{"formula": "SrPbCu2O2S2", "sg": "P3m1, #156", "xc": "DFT-LDA", "remark": "doubtful: it includes the strain energy of another functional's geometry", "formation enthalpy [eV atom⁻¹]": -1.16}
{"formula": "Au4In2Sn3BiSb2", "sg": "I-42m, #121", "xc": "DFT (PBEsol)", "remark": "without LO-TO splitting", "maximum zone-center phonon frequency (no LO-TO splitting) [cm⁻¹]": 141}
{"formula": "SnAu2InSb2", "sg": "P-4m2, #115", "xc": "AM05", "calculated VBM–CBM gap [eV]": 0.00}
{"formula": "InGa2Sb3", "sg": "P63mc", "xc": "PET-OMAD-S (machine-learned potential)", "remark": "without LO-TO splitting", "maximum zone-center phonon frequency (no LO-TO splitting) [cm⁻¹]": 209}